Simulation summary

HfZrTi2O8 in C222 | GGA-PBE (remark: doubtful: the cell and its end members may not have kept one structure) | energy of mixing from ZrTiO4 and HfTiO4 in the I-4m2 structure 0.600 meV/atom